Within hybrid DFT (HSE06), AlCa2GeP [No. 11] is found to have a calculated smallest valence-to-conduction band separation at the same k-point of 0.44 eV, a calculated band gap with SOC of 0.43 eV and a calculated smallest direct gap including spin–orbit coupling (SOC) of 0.43 eV. LaAt4 [No. 2] was studied in r2SCAN+rVV10, where its calculated smallest valence-to-conduction band separation at the same k-point equals 1.58 eV, its calculated band gap with SOC equals 1.17 eV and its calculated smallest direct gap including spin–orbit coupling (SOC) equals 1.24 eV. copper monoxide [No. 12] was studied in hybrid DFT (HSE06), where its calculated smallest valence-to-conduction band separation at the same k-point equals 1.87 eV. Ni3CaBa2F12 [No. 166] was studied in hybrid DFT (HSE06), where its calculated smallest valence-to-conduction band separation at the same k-point equals 6.23 eV. AgYF4 [No. 62] was studied in hybrid DFT (HSE06), where its calculated smallest valence-to-conduction band separation at the same k-point equals 4.39 eV and its calculated band gap with SOC equals 4.31 eV. C28H22Cl2N2 [P-1] was studied in hybrid DFT (HSE06), where its calculated smallest valence-to-conduction band separation at the same k-point equals 2.17 eV and its calculated band gap with SOC equals 1.92 eV. Within DFT (r2SCAN), lithium hexafluoroplatinate(IV) [No. 136] is found to have a calculated smallest valence-to-conduction band separation at the same k-point of 3.12 eV and a calculated band gap with SOC of 2.93 eV. TlCa2MnCl8 [P2/m] was studied in hybrid DFT (HSE06), where its calculated smallest valence-to-conduction band separation at the same k-point equals 1.00 eV and its calculated band gap with SOC equals 0.72 eV.